DFT results

Al4Hf2ZrC6 [R-3m, #166], substitutional Zn on the Al site (ZnAl) (site 1 of 2), 1 out of 16; r²SCAN; substitution energy: 2.16 eV